DFT results

SrMg<sub>6</sub>AlIn (No. 99) by r2SCAN -> isotropic aggregate V<sub>S</sub> 2.830 km s⁻¹, Debye temperature from elastic constants 320.8 K
CaFeC (No. 129), (100) face, film thickness 12.0 Å by r2SCAN -> mean nearest-neighbour (NN) spacing 2.187 Å, slab thickness between the outermost nuclei 10.36 Å, min. internuclear distance 1.818 Å
TiNb<sub>2</sub>Si<sub>2</sub> (No. 127), (100) face, film thickness 10.0 Å by r2SCAN -> mean density of states in a window of roughly ±0.2 eV centred on E<sub>F</sub> 0.735 states/eV per atom
LaCuAuGe<sub>2</sub> (No. 119), neutral La self-interstitial (La<sub>i</sub>), supercell of 25 atoms by r2SCAN -> mean density of states in a window of roughly ±0.4 eV centred on E<sub>F</sub> 0.304 states/eV per atom
ScCoAl<sub>5</sub> (No. 123), Au substitutional on Co (Au<sub>Co</sub>), 1 out of 4 by optB88-vdW (remark: doubtful: it includes the strain energy of another functional's geometry) -> substitutional energy 0.89 eV
Pt3Cu (R-3m) by PET-OMat-S (machine-learned potential) -> V/N 14.8 A^3/atom
ZrCo<sub>3</sub>Si<sub>2</sub> (No. 191), Ge substitutional on Si (Ge<sub>Si</sub>), 1 out of 12 by vdW-DF2 -> mean density of states in a window of roughly ±0.4 eV centred on E<sub>F</sub> 0.692 states/eV per atom
Fe3SnGe (R-3m) by PBEsol+DMFT -> largest long-lived d-shell local moment in the paramagnetic state 1.389 Bohr magnetons, instantaneous d-shell moment (maximum over sites) 2.126 Bohr magnetons, quasiparticle mass enhancement 3.378
PbZn<sub>3</sub>S<sub>4</sub> (No. 215), Sb substitutional on Pb (Sb<sub>Pb</sub>), 1 out of 4 by HSE06 -> theoretical widest gap in the density of states around E<sub>F</sub> 1.530 eV, theoretical energy gap between occupied and unoccupied states 0.000 eV
SrRhCoSi2 (I-4m2), (100) surface, 8.0 Å film by v2-sregTM -> mean density of states in a window of roughly ±0.2 eV centred on E<sub>F</sub> 0.530 states/eV per atom
Ni<sub>7</sub>Sn (No. 225), Co substitutional on Ni (Co<sub>Ni</sub>) (next to 12 Ni), 1 out of 28 by PBEsol -> substitutional energy -0.04 eV
BaCoP<sub>2</sub>O<sub>7</sub> (No. 2), N substitutional on O (N<sub>O</sub>) (site 2 of 7), 3.57% N-doped by r2SCAN -> net spin magnetization integrated over the cell 13 Bohr magnetons, highest spin moment of any atom 2.779 Bohr magnetons